Simulation summary

formula	symmetry	case	theory	result
Zn3SbTe2	Cc	-	r2SCAN+rVV10	formation energy -0.28 eV per atom
CaHf2N3	C2/m	-	r2SCAN	shear modulus 166 GPa; Young's modulus 396 GPa
YIr3B	Pc	(011) slab	r2SCAN	adsorption energy of whole N2 in r2SCAN -1.40 eV
titanite-type CaSi2O5	C2/c	-	r2SCAN	binding energy of a hydrogen-like donor 94.92 meV; orbital radius of a hydrogen-like donor 7.9 Å; static permittivity that screens a point charge 9.7
NiPt17S36	P-1	-	HSE06+D3	formation energy -0.41 eV per atom
SbB4As3O16	P-4	neutral vacant O site	r2SCAN	change of the net moment by a vacancy 0.00 μB
Mg13RuRh6Cu21In	R3	-	r2SCAN	density 6.77 g/cm³; energy above competing phases 40 meV/atom; cohesive energy 3.65 eV/atom; states at Fermi level 0.44 per eV per atom
V5N6	P63/mcm	-	r2SCAN-L	net magnetic moment 0.08 μB per atom